Calculated properties

Formula  Case  Theory  Largest F-Ta-Si angle [degrees]
gaseous Ta(SiMe3)F4  name: tetrafluoro(trimethylsilyl)tantalum  ωB97X-D3(BJ)  111